Calculated properties

an O vacancy with added 2 F near the interface of SiO2 on Si(001) (model 2), 1.4 Å into the amorphous SiO2 from interface 1 by HSE (remark: one site in one model; not checked against measurements) => binding energy (positive if bound) relative to 2 separate atoms of interstitial F 5.4 Å into the amorphous SiO2 (Fermi level at the VBM of Si) 5.03 eV, binding energy (positive if bound) relative to 2 separate atoms of interstitial F 5.4 Å into the amorphous SiO2 (Fermi level at mid-gap of Si) 3.91 eV, binding energy (positive if bound) relative to 2 separate atoms of interstitial F 5.4 Å into the amorphous SiO2 (Fermi level at the CBM of Si) 2.78 eV